Calculated properties

formula	space group	functional	result
Ra₂PuO₂(PO₄)₂	C2/m	r2SCAN+U	P–O nearest-neighbor distance 1.52 Å; Pu–O nearest-neighbor distance 1.75 Å; Ra–O nearest-neighbor distance 2.74 Å
Ca₃SeF₃	R3̄	r2SCAN	Ca–F nearest-neighbor distance 2.33 Å; Ca–Se nearest-neighbor distance 2.90 Å
NaTl₂AsCl₆	R3̄	r2SCAN+rVV10	As–Cl nearest-neighbor distance 2.49 Å; Na–Cl nearest-neighbor distance 2.70 Å; Tl–Cl nearest-neighbor distance 3.20 Å
Ti2IrPdCu2Ga2	P-4m2	r2SCAN	Ti–Cu nearest-neighbor distance 2.61 Å; Ti–Ir nearest-neighbor distance 2.61 Å; Cu–Ga nearest-neighbor distance 2.62 Å; Pd–Ga nearest-neighbor distance 2.62 Å
CdNi₂Cl₆	P3̄1m	r2SCAN+U+rVV10	Ni–Cl nearest-neighbor distance 2.42 Å; Cd–Cl nearest-neighbor distance 2.61 Å
Zr9W4B	P63/mmc	r2SCAN	Zr–B nearest-neighbor distance 2.57 Å; minimum W–W interatomic distance 2.70 Å; Zr–W nearest-neighbor distance 2.92 Å
Co3Si	Pmmn	r2SCAN	minimum Co–Co interatomic distance 2.42 Å; Co–Si nearest-neighbor distance 2.42 Å
RhPtGe	F-43m	r2SCAN	Pt–Ge nearest-neighbor distance 2.49 Å; Rh–Ge nearest-neighbor distance 2.49 Å
Y₅Sb₃	Pnma	r2SCAN+rVV10	Y–Sb nearest-neighbor distance 2.99 Å
BaTeSe₃	Pnma	r2SCAN+rVV10	Te–Se nearest-neighbor distance 2.53 Å; Ba–Se nearest-neighbor distance 3.37 Å
Fe3Ni	Fm-3m	r2SCAN	minimum Fe–Fe interatomic distance 2.47 Å; Fe–Ni nearest-neighbor distance 2.47 Å
V₆C₂N	P3̄1m	r2SCAN	V–N nearest-neighbor distance 2.00 Å; V–C nearest-neighbor distance 2.01 Å
Mg₃Au₂In	P4/mmm	r2SCAN	Mg–Au nearest-neighbor distance 2.81 Å; Mg–In nearest-neighbor distance 3.17 Å
VWPt₁₄	P4/mmm	r2SCAN	minimum Pt–Pt interatomic distance 2.73 Å; V–Pt nearest-neighbor distance 2.73 Å; W–Pt nearest-neighbor distance 2.73 Å
Rb2MgIBr3	Immm	r2SCAN+rVV10	Mg–Br nearest-neighbor distance 2.65 Å; Mg–I nearest-neighbor distance 2.84 Å; Rb–Br nearest-neighbor distance 3.35 Å
K₃FeF₆	Fm3̄m	r2SCAN+U	Fe–F nearest-neighbor distance 1.93 Å; K–F nearest-neighbor distance 2.46 Å
Sr₅Ag₂In	I4/mcm	r2SCAN	minimum Ag–Ag interatomic distance 2.86 Å; Sr–Ag nearest-neighbor distance 3.40 Å; Sr–In nearest-neighbor distance 3.61 Å
ScNi2P2	P4/nmm	r2SCAN	Ni–P nearest-neighbor distance 2.18 Å; Sc–P nearest-neighbor distance 2.92 Å
CsPbCuF₆	C2/m	r2SCAN+U	Cu–F nearest-neighbor distance 1.86 Å; Pb–F nearest-neighbor distance 2.07 Å; Cs–F nearest-neighbor distance 2.97 Å
MgRhGa	I4mm	r2SCAN	Rh–Ga nearest-neighbor distance 2.55 Å; Mg–Rh nearest-neighbor distance 2.75 Å
RbGaAl₂Cl₈	R3̄	r2SCAN+rVV10	Al–Cl nearest-neighbor distance 2.14 Å; Ga–Cl nearest-neighbor distance 3.02 Å; Rb–Cl nearest-neighbor distance 3.48 Å
BiZrGe₂O₈	I4̄m2	r2SCAN	Ge–O nearest-neighbor distance 1.75 Å; Zr–O nearest-neighbor distance 2.15 Å; Bi–O nearest-neighbor distance 2.23 Å
KNa3Al4Se6	C2/m	r2SCAN+rVV10	Al–Se nearest-neighbor distance 2.44 Å; Na–Se nearest-neighbor distance 2.90 Å; K–Se nearest-neighbor distance 3.34 Å
Ti₆In₂S	P6̄2m	r2SCAN	Ti–S nearest-neighbor distance 2.44 Å; Ti–In nearest-neighbor distance 2.87 Å
Nb₂Ru₃Si₂	R3m	r2SCAN	Nb–Ru nearest-neighbor distance 2.52 Å; Ru–Si nearest-neighbor distance 2.54 Å
Ca₃Ni₂In₃	C2/m	r2SCAN	minimum Ni–Ni interatomic distance 2.49 Å; Ni–In nearest-neighbor distance 2.56 Å; Ca–Ni nearest-neighbor distance 2.71 Å; Ca–In nearest-neighbor distance 3.21 Å
KPrSiSe4	P21	r2SCAN+rVV10	Si–Se nearest-neighbor distance 2.24 Å; Pr–Se nearest-neighbor distance 3.00 Å; K–Se nearest-neighbor distance 3.33 Å
Ti₃Ta₂Ge₃	P6₃/mcm	r2SCAN	Ti–Ge nearest-neighbor distance 2.57 Å; minimum Ta–Ta interatomic distance 2.65 Å
CsTbTe₄	P4/nbm	r2SCAN+rVV10	minimum Te–Te interatomic distance 2.80 Å; Tb–Te nearest-neighbor distance 3.20 Å; Cs–Te nearest-neighbor distance 3.90 Å
Pd₈SnP₂	C2/m	r2SCAN	Pd–P nearest-neighbor distance 2.33 Å; Pd–Sn nearest-neighbor distance 2.68 Å
SrAuAl2	Cmcm	r2SCAN	Au–Al nearest-neighbor distance 2.60 Å; Sr–Au nearest-neighbor distance 3.20 Å
TaNb14Sn	P4/mmm	r2SCAN	minimum Nb–Nb interatomic distance 2.81 Å; Ta–Nb nearest-neighbor distance 2.86 Å; Nb–Sn nearest-neighbor distance 2.94 Å